MACE-MPA-0 (machine-learned potential) gives a neutral Pt-on-Ni antisite (next to 4 Fe, 3 Mn, 4 Ni and 1 Pt) in MnFe2Pt2Ni5 in C2/m (30-atom cell, from the pure elements) a defect formation energy of -0.32 eV.
HSE06 predicts that a Sn substitutional on Ta (site 2 of 3) in tetragonal MoTa6 in I4/mmm, #139 (1 of 30 replaced) has a substitution energy of -0.56 eV.
vdW-DF3-opt1 gives BaPd2Al9 in P6/mmm a density of states within about 0.4 eV of the Fermi level of 0.353 states/eV per atom.
r²SCAN predicts that a neutral In vacancy in tetragonal In2YBa in P4/mmm, #123 (32-atom simulation cell) has a density of states within about 0.4 eV of the Fermi level of 0.624 states/eV per atom.
r²SCAN gives the tetragonal PbCa (110) surface in P4/mmm, #123 (slab thickness = 20.1 Å) (remark: doubtful) a surface energy of 0.51 J/m2.
PBEsol gives La substituting for Ba in BaMg2 in P63/mmc (1 in 12) a substitution energy of 0.25 eV.
PBEsol predicts that a (001) slab of Zn4Cu2Y3 (~8 Å thick, indexed on the ordered crystal's axes, outermost Y replaced by La) has a density of states within about 0.2 eV of the Fermi level of 1.033 states/eV per atom.
PET-OMat-S (machine-learned potential) gives a neutral Se vacancy (site 1 of 3) in Sc6ZnSe5 in C2/m (36-atom cell, from the pure elements) a defect formation energy of 3.87 eV.
r²SCAN predicts that a neutral Ge vacancy (site 1 of 2) in Al2Ge2O7 in P21/m (44-atom cell, from the pure elements) has a defect formation energy of 9.00 eV.
HISS gives neutral H in an interstitial position in tetragonal ordered Sn0.25Ge0.75 in I-42d, #122 (32-atom simulation cell) a density of states within about 0.4 eV of the Fermi level of 0.133 states/eV per atom.
HSEsol gives the (10-10) surface of Ti2TaZn6 in P6/mmm (12.6 Å film) (remark: doubtful: it includes the strain energy of another functional's geometry) a surface energy of 1.89 J/m2.
r²SCAN gives Si substituting for N (site 2 of 3) in Al4N3P in Pm (1 in 12) (remark: doubtful) a substitution energy of 6.13 eV.
HSE06 predicts that trigonal Al6Ni3CoRu2 in P3m1, #156 has a density of states within about 0.4 eV of the Fermi level of 0.362 states/eV per atom.
HSE06 predicts that the monoclinic AuMnO3 (100) surface in P21/m, #11 (slab thickness = 17.8 Å) (remark: not the ground state) has a net moment of 0.70 μB/atom.
LDA predicts that a S substitutional on Se (next to 4 Zn) in tetragonal ordered Cd0.25Zn0.75Se in P-4m2, #115 (1 of 16 replaced) (remark: doubtful: it includes the strain energy of another functional's geometry) has a substitution energy of -0.71 eV.
PBEsol predicts that a neutral V-on-Nb antisite in NbV4In in F-43m (24-atom cell) has a density of states within about 0.4 eV of the Fermi level of 1.263 states/eV per atom.